{"formula": "monoclinic GaAl7N8", "sg": "#8", "case": "K-for-Al substitution, an ordered alloy, on the 2a site with 4 N neighbours at a mean 1.90 Å", "xc": "DD-RSH-CAM", "distance between K and its nearest neighbor N in the -1 charge state [Å]": 2.29, "off-centre displacement of the K atom at charge -1 [Å]": 0.19, "distance between K and its nearest neighbor N in the -2 charge state [Å]": 2.37, "off-centre displacement of the K atom at charge -2 [Å]": 0.12}
{"formula": "amorphous In-Ga-Zn oxide (In:Ga:Zn = 3:2:1)", "case": "Zn atom (neighbours O at 1.97, 2.01, 2.06, 2.10 and 2.16 Å; nearest metal Ga at 3.01 Å), defect-free, quenched sample 6", "xc": "LAK ΔSCF on r2SCAN geometries", "remark": "not checked against measurements; a learned potential made the glass", "Zn 2p core-level binding energy shift relative to the Zn average in the defect-free film [eV]": -0.10}
{"formula": "cubic Co", "sg": "#225", "case": "A-type step on the (111) surface, unreconstructed, one layer high, from the vicinal (223) surface with terraces 9.9 Å wide", "xc": "r2SCAN+rVV10 on rescaled PBEsol geometries", "remark": "such dipoles came out smaller than the few measured ones", "dipole moment per step-edge period μ_step (positive for a work function decrease) [D]": 0.212}
{"formula": "amorphous ternary oxide containing gallium and zinc in a mole ratio of 2 to 1", "case": "H atom (neighbours Ga at 1.56 Å (which has 3 O), Zn at 2.24 Å (3 O); nearest O at 2.64 and 2.70 Å) at an O vacancy holding one H (charge +1; as H on metal; the missing O was bonded to 2 Ga and 1 Zn; nearest metals Ga at 1.8 Å, Zn at 2.1 Å, Ga at 2.7 Å, Ga at 3.6 Å and Ga at 3.6 Å)", "xc": "HSE06 on r2SCAN geometries", "remark": "such values missed their lab check, which had only other elements; a learned potential made the glass", "C_Q(²H) [MHz]": 0.074, "quadrupolar asymmetry parameter ηQ": 0.16}